Computed values

| Compound | Space group | Case | Method | Result |
|---|---|---|---|---|
| orthorhombic La2Ir3Ge5 (110) | Ibam | top layer Ge, then 2 Ir and, on the other side, top layer La, then 2 Ge | DFT-r2SCAN | mean surface energy 1.35 J/m²; mean tensile surface stress averaged over directions 1.0 N/m |
| orthorhombic ZrAuZnSn (010) | Pmmm | top layer ZrZn, then AuSn and, on the other side, top layer AuSn, then ZrZn | DFT-r2SCAN | mean surface energy 1.41 J/m²; mean tensile surface stress averaged over directions 1.5 N/m |
| hexagonal Y10Ge3Sb3 (0001) | P-62m | top layer half a layer of Y, then Y3Ge3 and, on the other side, top layer half a layer of Y, then Y3Sb3 | DFT-r2SCAN | mean surface energy 1.11 J/m²; mean tensile surface stress averaged over directions 0.5 N/m |
| rhombohedral Ca4Ag3Bi (0001) | R-3m | top layer Ag, then Ca and, on the other side, top layer Ca, then Bi | DFT-r2SCAN | mean surface energy 0.60 J/m²; mean tensile surface stress averaged over directions 0.3 N/m |
| ScRu2 | P63/mmc | (0001) surface, ending in Ru over Sc and, on the other side, ending in Sc over 3 Ru | DFT-r2SCAN | mean surface energy 2.36 J/m²; mean tensile surface stress averaged over directions 1.6 N/m |
| HgCd2O3 | Imm2 | (011) surface, ending in O over Cd and, on the other side, ending in Hg over O | DFT-r2SCAN | mean surface energy 0.87 J/m²; mean tensile surface stress averaged over directions -0.8 N/m |
| tetragonal ordered Ge0.5Si0.5O2 (112) | I-4 | top layer O, then 2 O and, on the other side, top layer O, then GeSi | DFT-r2SCAN | mean surface energy 1.43 J/m²; filled surface states above valence top 2.61 eV; empty surface states below conduction bottom 0.87 eV; mean tensile surface stress averaged over directions -0.3 N/m |
| orthorhombic ordered CdTe0.75Se0.25 (010) | Pmm2 | top layer CdTe, then CdTe and CdSe and, on the other side, top layer CdTe, then CdSe | r2SCAN+rVV10 | mean surface energy 0.38 J/m²; mean tensile surface stress averaged over directions 0.4 N/m |
| monoclinic Y2FeCoGe2C (100) | Cm | top layer Ge, then Co and, on the other side, top layer Y, then C, Y, Ge and Fe | DFT-r2SCAN | mean surface energy 1.81 J/m²; mean tensile surface stress averaged over directions 0.6 N/m |
| MnTi2O4 | I41/a | (001) surface, ending in half a plane of Mn over 2 O | r2SCAN+U | mean surface energy 1.24 J/m²; mean tensile surface stress averaged over directions 0.6 N/m |
| tetragonal Al2CS (101) | I-42d | top layer half a layer of S, then Al | DFT-r2SCAN | mean surface energy 1.79 J/m²; mean tensile surface stress averaged over directions 0.1 N/m |
| monoclinic Ca2Fe2Si2C (100) | C2/m | top layer Ca, then C and, on the other side, top layer Si, then Fe | DFT-r2SCAN | mean surface energy 1.56 J/m²; mean tensile surface stress averaged over directions 0.2 N/m |
| orthorhombic ZnTi6N4 (001) | Cmcm | top layer Ti, then N and, on the other side, top layer ZnTi, then Ti | DFT-r2SCAN | mean surface energy 2.18 J/m²; mean tensile surface stress averaged over directions 4.2 N/m |
| WMoF6 | R-3 | (01-12) surface, ending in 2 F over WMo and, on the other side, ending in 2 F over 2 F and WMo | r2SCAN+U | mean surface energy 0.83 J/m²; filled surface states above valence top 0.39 eV; empty surface states below conduction bottom 1.50 eV; mean tensile surface stress averaged over directions 0.2 N/m |
| MgInGaTe4 | I-4 | (001) surface, ending in half a plane of In over 2 Te | r2SCAN+rVV10 | mean surface energy 0.60 J/m²; filled surface states above valence top 0.18 eV; empty surface states below conduction bottom 0.55 eV; mean tensile surface stress averaged over directions 0.7 N/m |
| cubic Co2NbGa (100) | Fm-3m | top layer 2 Co, then NbGa and, on the other side, top layer NbGa, then 2 Co | DFT-r2SCAN | mean surface energy 2.81 J/m²; mean tensile surface stress averaged over directions 3.6 N/m |
| Zr6ON | R-3 | (10-11) surface, ending in Zr over Zr, Zr and N and, on the other side, ending in O over Zr | DFT-r2SCAN | mean surface energy 1.95 J/m²; mean tensile surface stress averaged over directions 1.9 N/m |
| hexagonal Nb5Si3B (0001) | P6_3/mcm | top layer Nb3Si3, then Nb2B and, on the other side, top layer Nb2B, then Nb3Si3 | DFT-r2SCAN | mean surface energy 2.54 J/m²; mean tensile surface stress averaged over directions 1.2 N/m |
| Sc3MgRh2 | P4/mmm | (101) surface, ending in ScMg over Sc and, on the other side, ending in Sc over Rh | DFT-r2SCAN | mean surface energy 1.66 J/m²; mean tensile surface stress averaged over directions 0.7 N/m |
| cubic LaNiSb (111) | F-43m | top layer half a layer of La, then Sb and, on the other side, top layer half a layer of La, then Ni | DFT-r2SCAN | mean surface energy 1.32 J/m²; filled surface states above valence top 0.25 eV; mean tensile surface stress averaged over directions 1.6 N/m |
| rhombohedral Cu4Ti7S16 (0001) | R3m | top layer Cu, then 4 S, 3 Ti, 4 S, Cu and Ti and, on the other side, top layer Cu, then Cu, 4 S, 3 Ti, 4 S and Ti | DFT-r2SCAN | mean surface energy 0.37 J/m²; mean tensile surface stress averaged over directions -1.0 N/m |
| tetragonal Ba2Ir3PdSb4 (001) | P-4m2 | top layer half a layer of Ba, then Sb and, on the other side, top layer half a layer of Ba, then Ir | DFT-r2SCAN | mean surface energy 0.94 J/m²; mean tensile surface stress averaged over directions 0.4 N/m |
| HfZrCN | R3m | (10-14) surface, ending in HfZrCN over HfZrCN | DFT-r2SCAN | mean surface energy 1.67 J/m²; mean tensile surface stress averaged over directions 3.1 N/m |
| hexagonal La3BeVS7 (11-20) | P6_3 | top layer LaS2, then half a layer of S and La and, on the other side, top layer half a layer of S, then La | DFT-r2SCAN | mean surface energy 0.70 J/m²; mean tensile surface stress averaged over directions 0.2 N/m |
| tetragonal Sr2Cu2CoO2S2 (101) | I4/mmm | top layer S, then Cu and, on the other side, top layer CoO, then S | DFT-r2SCAN | mean surface energy 0.88 J/m²; filled surface states above valence top 0.32 eV; mean tensile surface stress averaged over directions 1.2 N/m |
| Sr2PbO4 | Pbam | (010) surface, ending in Sr over O and, on the other side, ending in O over Pb | DFT-r2SCAN | mean surface energy 1.17 J/m²; filled surface states above valence top 0.72 eV; empty surface states below conduction bottom 0.78 eV; mean tensile surface stress averaged over directions 0.4 N/m |
| trigonal Sr3MnSn2O9 (01-11) | P-3m1 | top layer Sr3O3, then MnSn2O6 and, on the other side, top layer MnSn2O6, then Sr3O3 | r2SCAN+U | mean surface energy 1.25 J/m²; filled surface states above valence top 0.36 eV; empty surface states below conduction bottom 0.57 eV; mean tensile surface stress averaged over directions 1.9 N/m |
| tetragonal Pd21Ge8 (100) | I4_1/a | top layer Pd0.5Ge (out of PdGe), then 2 Pd and, on the other side, top layer 0.5 Pd (out of PdGe), then Ge | DFT-r2SCAN | mean surface energy 1.45 J/m²; mean tensile surface stress averaged over directions 1.5 N/m |
| cubic YRu2Zn20 (111) | Fd-3m | top layer 3 Zn, then RuZn3 and, on the other side, top layer Y, then 3 Zn | DFT-r2SCAN | mean surface energy 1.37 J/m²; mean tensile surface stress averaged over directions 1.0 N/m |
| monoclinic SrAg2NiF6 (001) | P2_1/c | top layer 2 F, then SrNi and, on the other side, top layer F, then 2 Ag | r2SCAN+U | mean surface energy 0.51 J/m²; filled surface states above valence top 0.36 eV; mean tensile surface stress averaged over directions 0.4 N/m |
| orthorhombic Y4PtGa3 (011) | Imm2 | top layer Ga, then Ga, Y and Ga and, on the other side, top layer Y, then Pt | DFT-r2SCAN | mean surface energy 1.49 J/m²; mean tensile surface stress averaged over directions 0.1 N/m |
| hexagonal Sc2Co12P7 (11-20) | P-6 | top layer Sc (out of Sc2P), then CoP and, on the other side, top layer Co, then ScP (out of Sc2P), Co and P | DFT-r2SCAN | mean surface energy 2.24 J/m²; mean tensile surface stress averaged over directions 0.0 N/m |